DFT results

formula, space group, case, method, remark, result
P1 Se1, No. 164, +0.75% uniaxial strain along [11-20], PBE+D3(BJ), -, E(ε) − E(0) 0.345 meV per atom; uniaxial stress (tension positive) 0.782 GPa
V3Se4S2, -, sheet, r²SCAN, doubtful, workfunction 5.16 eV